First-principles data

We ran PET-OMat-S (machine-learned potential) on tetragonal CaMg$_2$Ag$_2$ (space group I4/mmm) (-1% (100) biaxial strain) (remark: without LO-TO splitting) and found that its top optical phonon is 259 cm⁻¹.

When cubic HfRh$_2$Zn (space group Fm$\bar{3}$m) is calculated with HSE06 (remark: without LO-TO splitting), the top optical phonon is 191 cm⁻¹.

We ran HISS+SOC on Ag3Sb (space group Pmmn) (+2.25% biaxial strain in the (010) plane, other dimensions held) and found that its density of states within about 0.2 eV of the Fermi level is 0.115 states/eV per atom, its energy relative to the unstrained cell is 9.723 meV/atom and its mean in-plane stress, positive in tension is 3.300 GPa.

We ran TASK on rhombohedral InGa$_4$As$_2$P$_3$ (space group R3m) (with the lattice vectors of InAl$_4$As$_2$P$_3$) and found that its computed band gap is 1.7 eV.